Computed values

[r²SCAN] MgHfIrPt in I-4m2: EFG tensor eigenvalue Vzz for Pt = 7.30 ×10²¹ V/m², EFG asymmetry (Pt) = 0.00
[r²SCAN] SmIr3B2 in P6/mmm: EFG tensor eigenvalue Vzz for Ir = 14.5 ×10²¹ V/m², EFG asymmetry (Ir) = 0.47, magnitude of CQ(Ir) = 286 MHz, frequency of the uppermost Ir NQR line = 148 MHz, EFG tensor eigenvalue Vzz for B = -0.26 ×10²¹ V/m²
[r²SCAN] UIr2Si2 in I4/mmm: EFG tensor eigenvalue Vzz for Ir = -9.47 ×10²¹ V/m², EFG asymmetry (Ir) = 0.00, magnitude of CQ(Ir) = 187 MHz, frequency of the uppermost Ir NQR line = 93.4 MHz, EFG tensor eigenvalue Vzz for Si = 0.98 ×10²¹ V/m²
[r²SCAN] Tm₅Os₄Ge₁₀ in P4/mbm: EFG tensor eigenvalue Vzz for Os = -10.1 ×10²¹ V/m², EFG asymmetry (Os) = 0.52, magnitude of CQ(Os) = 209 MHz, frequency of the uppermost Os NQR line = 109 MHz
[r²SCAN] BaMg2AuGa in I4mm: EFG tensor eigenvalue Vzz for Au = -14.8 ×10²¹ V/m², EFG asymmetry (Au) = 0.00, magnitude of CQ(Au) = 196 MHz, frequency of the uppermost Au NQR line = 97.8 MHz
[r²SCAN+rVV10] BaAuScTe₃ in Pnma: EFG tensor eigenvalue Vzz for Au = 2.76 ×10²¹ V/m², EFG asymmetry (Au) = 0.71
[r²SCAN] ZrAuGe in Pnma: EFG tensor eigenvalue Vzz for Au = 9.07 ×10²¹ V/m², EFG asymmetry (Au) = 0.49
[r²SCAN] IrPtB in P21/m: EFG tensor eigenvalue Vzz for B = -0.39 ×10²¹ V/m², magnitude of CQ(B) = 0.381 MHz, frequency of the uppermost B NQR line = 0.191 MHz
[r²SCAN] CaIr₄Ga₆ in I-42m: EFG tensor eigenvalue Vzz for Ir = 24.8 ×10²¹ V/m², EFG asymmetry (Ir) = 0.11
[r²SCAN] La5AlSi2 in I4/mcm: EFG tensor eigenvalue Vzz for Al = 0.43 ×10²¹ V/m², EFG asymmetry (Al) = 0.00, magnitude of CQ(Al) = 1.53 MHz, frequency of the uppermost Al NQR line = 0.458 MHz, EFG asymmetry (Si) = 0.14
[r²SCAN+U] HgCo(CO₃)₂ in R-3: EFG tensor eigenvalue Vzz for Hg = -6.29 ×10²¹ V/m², EFG asymmetry (Hg) = 0.00, magnitude of CQ(Hg) = 58.9 MHz, frequency of the uppermost Hg NQR line = 29.4 MHz
[r²SCAN] PrPt in Pnma: EFG tensor eigenvalue Vzz for Pt = -16.3 ×10²¹ V/m², EFG asymmetry (Pt) = 0.91
[r²SCAN] Y6FeSn2 in P-62m, 119Sn Mössbauer spectrum: EFG tensor eigenvalue Vzz for Sn = 2.52 ×10²¹ V/m²
[r²SCAN] Hf₂ZrIrAu₂Al₃ in Amm2: EFG tensor eigenvalue Vzz for Au = -10.9 ×10²¹ V/m², EFG asymmetry (Au) = 0.24, magnitude of CQ(Au) = 145 MHz, frequency of the uppermost Au NQR line = 73.1 MHz
[r²SCAN] ThIrIn₅ in P4/mmm: EFG tensor eigenvalue Vzz for Ir = 1.43 ×10²¹ V/m², EFG asymmetry (Ir) = 0.00
[r²SCAN] SrCaIrO₆ in P-31c: EFG tensor eigenvalue Vzz for Ir = 6.52 ×10²¹ V/m², EFG asymmetry (Ir) = 0.00, magnitude of CQ(Ir) = 129 MHz, frequency of the uppermost Ir NQR line = 64.3 MHz
[r²SCAN+rVV10] IrIn₆Bi₂ in Amm2: EFG tensor eigenvalue Vzz for Ir = -2.77 ×10²¹ V/m², EFG asymmetry (Ir) = 0.39, magnitude of CQ(Ir) = 54.6 MHz, frequency of the uppermost Ir NQR line = 28.0 MHz, EFG asymmetry (Bi) = 0.39
[r²SCAN] CoIr₃ in P6₃/mmc: EFG tensor eigenvalue Vzz for Ir = 1.61 ×10²¹ V/m², EFG asymmetry (Ir) = 0.45
[r²SCAN] ZrRhPtIn in I-4m2: EFG tensor eigenvalue Vzz for Pt = -7.91 ×10²¹ V/m², EFG asymmetry (Pt) = 0.00
[r²SCAN] Ca8Rh4B in Fd-3m: EFG tensor eigenvalue Vzz for Rh = -3.11 ×10²¹ V/m², EFG asymmetry (Rh) = 0.00, EFG tensor eigenvalue Vzz for B = 0.00 ×10²¹ V/m²
[r²SCAN] BaPt₂ZnIn in I-4m2: EFG tensor eigenvalue Vzz for Pt = -17.7 ×10²¹ V/m², EFG asymmetry (Pt) = 0.32
[r²SCAN] Fe2Ni9Ir in P4/mmm: EFG tensor eigenvalue Vzz for Ir = -5.82 ×10²¹ V/m², EFG asymmetry (Ir) = 0.00, magnitude of CQ(Ir) = 115 MHz, frequency of the uppermost Ir NQR line = 57.4 MHz
[r²SCAN+rVV10] Pr₃Au₃Bi₄ in I-43d: EFG tensor eigenvalue Vzz for Au = -1.44 ×10²¹ V/m², EFG asymmetry (Au) = 0.00, magnitude of CQ(Au) = 19.1 MHz, frequency of the uppermost Au NQR line = 9.55 MHz
[r²SCAN] Ag₃Au₄Sn in I4/mmm: EFG tensor eigenvalue Vzz for Au = -5.37 ×10²¹ V/m², EFG asymmetry (Au) = 0.88, magnitude of CQ(Au) = 71.1 MHz, frequency of the uppermost Au NQR line = 39.9 MHz